Calculated properties

formula	system	theory	remark	result
reaction PhEt* + O* → cyclo[C(CHCH3)CHCHCHCHCH]* + OH* on Ru(0001)	PhEt: ethylbenzene	rev-vdW-DF2	this method missed its lab check; a lower path, on which other bonds change too, may exist	energy barrier measured from the isolated adsorbed reactants 1.44 eV
rutile SnO2	point defect Mg_Sn, charge -2, atom: O with 2 Sn at 1.99 to 2.01 Å and 1 Mg at 2.09 Å, 2.1 Å from the defect	r2SCAN ΔSCF	such values missed their lab check	O 1s core-electron binding energy shift (ΔCEBE) relative to the pristine lattice -1.51 eV; initial-state contribution to the O 1s core-level shift relative to the perfect crystal -1.65 eV; final-state term of the O 1s CLS (referenced to the defect-free bulk) 0.14 eV
gas-phase reaction BiMe3 → BiMe2 + Me	-	a collision-limit estimate on PBE0-D3(BJ)	not checked against measurements	upper bound on log10(k∞/s⁻¹) at 200 °C -5.0; upper bound on log10(k∞/s⁻¹) at 300 °C -0.9; upper bound on log10(k∞/s⁻¹) at 400 °C 1.9
Y-doped rocksalt AlN with 25% of the cation sites substituted	zero stress, one Al36Y12N48 special quasirandom structure (SQS)	PBEsol	not checked against measurements	unit-cell dimension a 4.321 Å
low-density non-crystalline InGaZnO4 (mass density 5.53 g/cm³)	O atom (bonded to 1 In, 2 Ga and 1 Zn; to 1 In, 1 Ga and 1 Zn without the defect; 3.44 Å from the defect) at interstitial H (charge -1; as a hydroxyl; nearest metals In at 2.6 Å, Ga at 2.6 Å, Ga at 3.1 Å, In at 3.3 Å and Ga at 3.4 Å)	LAK on r2SCAN geometries	such values missed their lab check; a learned potential made the glass; metals trap two of the electrons, and in HSE06 such forms are almost never as stable as charge +1	¹⁷O quadrupole coupling C_Q (eQV_zz/h) 2.33 MHz
Mo(N(CH3)2)4 adsorbed on Mo/N-terminated β-Mo2N(001)	-	optB88-vdW//rev-vdW-DF2	the same calculation in rev-vdW-DF2 missed its lab check on binding energies	ΔG_ads (harmonic approximation, 200 °C, 10 Pa) -2.27 eV; ΔG_ads (harmonic approximation, 300 °C, 10 Pa) -1.89 eV; ΔG_ads (harmonic approximation, 400 °C, 10 Pa) -1.52 eV
phosphosilicate glass (P/Si molar ratio 0.125, simulated as Si32P4O74)	one Cl2 molecule, at the saddle point of the hop through one cell's limiting aperture, a ring window of 9 Si and 9 O atoms, centered 1.74 Å from the closest atom of the undeformed glass, nearest contact Cl–O 2.64 Å	r2SCAN+rVV10	the glass is a bond-switching model	highest harmonic frequency from the guest-only partial Hessian 520 cm-1; 2nd highest harmonic frequency of the guest (host atoms fixed) 250 cm-1; 3rd highest harmonic vibrational wavenumber of the guest in the rigid glass 180 cm-1; 4th highest harmonic vibrational wavenumber of the guest in the rigid glass 170 cm-1; 5th highest harmonic vibrational wavenumber of the guest in the rigid glass 110 cm-1
clean (110) surface of molybdenum	reaction C2H3O* + H2O → C2H4O + OH* at a full inhibitor layer of acetic acid (bound by AcOH → C2H3O* + O* + ½ H2; 3.9 per nm²), 1.54 nm² surface unit cell	optB88-vdW//r2SCAN+rVV10	r2SCAN+rVV10 missed its lab check on layers' densities and losses	activation energy from the adsorbed state 0.87 eV; ETS − E(separated reactants) 0.38 eV; final-state energy with products adsorbed, relative to reactants at infinite separation -0.51 eV; reaction energy including product desorption, relative to the separated reactants 0.58 eV; annealed-surface reaction energy, separated reactants to separated products 0.02 eV; energy cost of desorbing the volatile by-product 1.08 eV